DFT results

formula & space group & case & measured & theory & remark & result \\
\hline
Sr$_{2}$CaAg$_{2}$Al$_{7}$ & C2/m, #12 & neutral Sr self-interstitial (Sr$_{\mathrm{i}}$), 36-atom simulation cell, with respect to the elemental phases & - & SevenNet-0 (machine-learned potential) & - & E$_{form}$ 2.8 eV \\
Mg$_{2}$Co$_{3}$Ga & R$\bar{3}$m, #166 & neutral Mg-on-Ga antisite (Mg$_{\mathrm{Ga}}$), 24-atom simulation cell, with respect to the elemental phases & - & AM05 & doubtful: it includes the strain energy of another functional's geometry & E$_{form}$ 1.5 eV \\
vanadium nitride & I4$_{1}$md, #109 & (110)-oriented surface, 5.6-Å-thick slab & bulk VN (NaCl type, Fm-3m): band gap = 0 eV (a metal, no gap) & HISS & - & calculated E$_{g}$ 1.3 eV \\
RhCo & P2/m, #10 & (001)-oriented surface, 12.6-Å-thick slab & - & LDA & - & magnetization M 1.0 μB/atom \\
ordered ZnSi$_{0.5}$Ge$_{0.5}$As$_{2}$ & Ama2, #40 & - & - & SevenNet-l3i5 (machine-learned potential) & - & cell volume per atom 23 A^3/atom \\
ordered Hf$_{0.2}$Zr$_{0.8}$C & C2/m, #12 & W dopant on a Zr site (W$_{\mathrm{Zr}}$) (site 1 of 2), sublattice concentration 1/12 & - & PBEsol & doubtful & substitution energy E$_{sub}$ 1.6 eV \\
GaAl$_{2}$P$_{2}$Sb & I$\bar{4}$m2, #119 & - & - & PBEsol & - & Debye temperature Θ$_{D}$ from the average sound velocity 380.2 K \\
Si$_{5}$C & P2/m, #10 & neutral vacant Si site (Va$_{\mathrm{Si}}$) (site 1 of 5), 24-atom supercell & - & TM & - & density of states N(E) averaged over approximately E$_{F}$ ± 0.4 eV 0.156 states/eV per atom \\
Ti4CuAl & P4/mmm & neutral Al-on-Cu antisite, 24-atom cell & - & r²SCAN & - & avg. 1NN radial relaxation around the defect (+ outward, − inward) 0.031 Å; largest displacement of a host atom 0.046 Å \\
Tl$_{2}$MnGeCl$_{6}$ & R$\bar{3}$, #148 & neutral Cl self-interstitial (Cl$_{\mathrm{i}}$), 30-atom supercell & - & HSE06 & not the ground state & calculated widest DOS gap near the Fermi level E$_{F}$ 2.587 eV; calculated HOMO-LUMO energy gap ΔE$_{HL}$ 0.000 eV; net μ$_{spin}$ per cell 14 μB; maximum site-projected spin moment 4.508 μB \\
Ti$_{6}$TaAlC$_{4}$ & P$\bar{6}$m2, #187 & neutral O interstitial (O$_{\mathrm{i}}$), 48-atom supercell & - & r²SCAN & - & density of states N(E) averaged over approximately E$_{F}$ ± 0.4 eV 0.408 states/eV per atom \\
silver tricyanomethanide & Ima2, #46 & - & - & r²SCAN+rVV10 & - & calculated widest DOS gap near the Fermi level E$_{F}$ 3.674 eV; calculated HOMO-LUMO energy gap ΔE$_{HL}$ 3.674 eV \\
Ta$_{3}$Nb$_{2}$TiC$_{6}$ & P1, #1 & neutral vacant Nb site (Va$_{\mathrm{Nb}}$) (site 1 of 2), 24-atom supercell & - & r²SCAN & - & avg. 1NN radial relaxation around the defect (+ outward, − inward) 0.045 Å; largest displacement of a host atom 0.089 Å \\
Pd$_{3}$Sb$_{2}$ & Ibam, #72 & (010)-oriented surface, 21.7-Å-thick slab & - & HSEsol & - & density of states N(E) averaged over approximately E$_{F}$ ± 0.2 eV 0.305 states/eV per atom \\
Ir$_{2}$RhAl$_{8}$ & Immm, #71 & - & - & SOGGA & doubtful: it includes the strain energy of another functional's geometry & E$_{form}$ -0.6 eV/atom \\
CdHg5Te6 & P31m & - & - & Stillinger-Weber (force field) & - & Voigt–Reuss–Hill shear modulus 15.28 GPa; E$_{Hill}$ 40.91 GPa; ω$_{max}$(Γ) of the simulation cell 186.7 cm⁻¹; formation energy referenced to the P63mc phases of CdTe and HgTe 0.008 meV/atom; Poisson's ratio ν$_{H}$ in the Hill approximation 0.339; isotropic aggregate V$_{P}$ 2.852 km s⁻¹ \\
Ti$_{2}$PtNiGe$_{2}$ & P$\bar{4}$m2, #115 & Si dopant on a Ge site (Si$_{\mathrm{Ge}}$), sublattice concentration 1/8 & - & r²SCAN+SOC & - & calculated widest DOS gap near the Fermi level E$_{F}$ 0.346 eV; calculated HOMO-LUMO energy gap ΔE$_{HL}$ 0.346 eV \\
ScIrRuAs$_{2}$ & F222, #22 & - & - & r²SCAN & - & cell volume per atom 17 A^3/atom \\
Sc5Ir4Ga & P4/mmm & (110) surface, 9.1 Å film & - & SG4 & - & E$_{vac}$ − E$_{F}$ 3.9 eV \\
Mg$_{5}$Zn & P4/mmm, #123 & neutral H interstitial (H$_{\mathrm{i}}$), supercell of 54 atoms, under zinc-rich conditions & - & LDA & doubtful: it includes the strain energy of another functional's geometry & E$_{form}$ -0.2 eV \\
Mg$_{9}$InGa$_{2}$ & P4/mmm, #123 & - & - & LDA & - & density of states N(E) averaged over approximately E$_{F}$ ± 0.4 eV 0.365 states/eV per atom \\
BaIn$_{4}$Ge$_{2}$ & P4$_{2}$/mnm, #136 & (001)-oriented surface, 11.2-Å-thick slab & - & HSE06 & - & density of states N(E) averaged over approximately E$_{F}$ ± 0.2 eV 0.411 states/eV per atom \\
alpha-germanium telluride & R3m, #160 & Nb dopant on a Ge site (Nb$_{\mathrm{Ge}}$), sublattice concentration 1/27 & - & PBEsol & - & net μ$_{spin}$ per cell 3 μB; maximum site-projected spin moment 1.719 μB \\
PdSnSe$_{2}$ & - & thin (11$\bar{2}$0)-oriented layer, slab thickness of about 8 Å, indexed in the ordered cell, Sn atoms nearest the surface replaced with Fe & - & HSE06 & - & density of states N(E) averaged over approximately E$_{F}$ ± 0.2 eV 0.297 states/eV per atom; spin polarization ratio near the Fermi energy 24.62 %; maximum site-projected spin moment 3.486 μB \\